First-principles data

At the LAK on r2SCAN geometries level, a Ga atom (bonded to 6 O at 1.92 to 2.22 Å) in amorphous InGaZnO4 (defect-free, quenched sample 6) (remark: such values missed their lab check; a learned potential made the glass) shows a quadrupole coupling C_Q of ⁷¹Ga of 12.2 MHz.